Crystal, Symmetry, Case, Theory, Work function [eV]
BaNiSn3, I4mm, "(101) surface, ending in Sn over Ni", r²SCAN, 4.55